DFT results

Crystal, Symmetry, Theory, Electron mass (along c) [m_e], Electron mass (along b) [m_e], Electron mass (normal to the bc plane) [m_e]
HfNF, P21/c, r²SCAN, 0.46, 1.2, 11